Computed values

- cubic Ag₂Pd₆B(111) surface [Fm3̄m], 13.9 Å thick layer: r2SCAN+SOC (remark: doubtful: it includes the strain energy of another functional's geometry) surface energy 1.30 J/m²
- Ca3Mg4Y2 [P-3m1], (0001) surface, 10.2 Å film: HISS (remark: doubtful: it includes the strain energy of another functional's geometry) surface energy 0.50 J/m²
- rhombohedral GaCuNiLa(112̄0) surface [R3m], 6.3 Å thick layer: HSE06 (remark: doubtful: it includes the strain energy of another functional's geometry) surface energy 1.22 J/m²
- trigonal Ga₄NP₂As(112̄0) surface [P3m1], 5.6 Å thick layer: LDA (remark: doubtful: it includes the strain energy of another functional's geometry) surface energy 0.71 J/m²